cyclo[C(C(C)(CH₃))CHCC(CH₂)CHCH](ads) + O(ads) → cyclo[C(C(C)(CH₃))CCC(CH₂)CHCH](ads) + OH(ads) on Ru(0001) | rev-vdW-DF2 (remark: this method missed its lab check; the barrier may be too low, as DFT didn't follow the whole path) | ΔE‡ from the separately adsorbed reactants 1.79 eV
the reaction CH3C(O)2CHC(C)O* + O* → CH3C(O)2CC(C)O* + OH* on Mo(110) | optB88-vdW//rev-vdW-DF2 (remark: the same calculation in rev-vdW-DF2 missed its lab check) | ΔE‡ from the separately adsorbed reactants 2.19 eV
the reaction Ir(MeCp)(chd)* + O* → Ir(cyclo[CH2CHCHCHCHCH])(MeCp)* + OH* on Ir(111) precovered with 7.4 O per nm², 1.61 nm² cell, chd: 1,3-cyclohexadiene | rev-vdW-DF2 (remark: this method missed its lab check on clean surfaces' barriers; an adsorbed state may be short-lived; the barrier may be too high, as the path starts above the reactants' lowest state) | ΔE‡ from the separately adsorbed reactants 0.85 eV